Calculations on a (11-20)-oriented surface of Zr2In (P6_3/mmc) (film thickness 10.0 Å) with optB88-vdW yield a workfunction of 4.40 eV.

With r²SCAN+rVV10, we obtain for a neutral magnesium antisite on the cobalt site in MgVRuCo (F-43m) (relative to the pure elements, supercell of 32 atoms) a defect formation enthalpy ΔH_f of 1.45 eV.